Calculated properties

| Crystal | Symmetry | Case | Theory | Remark | Result |
|---|---|---|---|---|---|
| β-Ga2O3 | C2/m | Ge on Ga's site next to Zn on Ga's site, in its lowest form at each charge | DD-r2SCAN | the pair may not be bound; not checked against measurements | (2+/+) defect level above the top of the valence band 1.05 eV; ∂(ε(+2/+1) − E_VBM)/∂P -9 meV/GPa; pressure coefficient of the depth of the (+2/+1) charge transition level below the conduction band edge 54 meV/GPa |
| rhombohedral antimony telluride | - | Be at the Sb position | r2SCAN+rVV10 with HSE06 band edges + a hydrogenic model with r2SCAN's band mass | an unsure finite-size correction; spin-orbit coupling matters here, and is left out; this method missed its lab check | (0/-) defect level above the top of the valence band 0.00 eV; (0/-) defect level below the bottom of the conduction band 0.43 eV |
| silicon (Si) | - | Pt-As pair (Pt(Si)–As(Si)), spin state with total moment 0 μB for defect charge +1 and 1 μB for defect charge 0 | r2SCAN | this method missed its lab check | (+/0) defect level above the top of the valence band 0.41 eV; (+/0) defect level below the bottom of the conduction band 0.37 eV |
| inverse spinel zinc orthostannate | P4122 | Au interstitial | G₀W₀@r2SCAN + r2SCAN relaxation energies | a lower state may be missing; the guest may have taken a host atom's site; spin-orbit coupling matters here, and is left out; less sure for a partly filled d or f shell; an unsure finite-size correction; the host's gap may be too narrow; not converged with the cell's size; not checked against measurements | (4+/3+) defect level above the top of the valence band 0.80 eV |
| zircon-type hafnium silicate | - | Ni interstitial | r2SCAN with HSE06 band edges | a lower state may be missing; less sure for a partly filled d or f shell; an unsure finite-size correction; the carriers may be the host's own; a charge may not be stable; the host's gap may be too narrow | (2-/4-) defect level above the top of the valence band 6.74 eV; (2-/4-) defect level below the bottom of the conduction band 0.51 eV |
| magnesium aluminate spinel | - | Au interstitial | r2SCAN with HSE06 band edges | a lower state may be missing; spin-orbit coupling matters here, and is left out; less sure for a partly filled d or f shell; an unsure finite-size correction; the host's gap may be too narrow | (3+/2+) defect level above the top of the valence band 1.24 eV; (3+/2+) defect level below the bottom of the conduction band 5.94 eV |
| MgZnSe2 | P-4m2 | P on Zn's site, an ordered alloy | G₀W₀@r2SCAN + r2SCAN+rVV10 relaxation energies | the host's gap may be too narrow; not converged with the cell's size; not checked against measurements | (+/0) defect level above the top of the valence band 2.08 eV; (0/-) defect level above the top of the valence band 2.65 eV |
| 2H-molybdenum disulfide | - | Ti at the Mo position, spin state with total moment 0 μB for defect charge 0 and 1 μB for defect charge -1 | DD-r2SCAN | - | (0/-) defect level above the top of the valence band 0.19 eV; (0/-) defect level below the bottom of the conduction band 1.18 eV |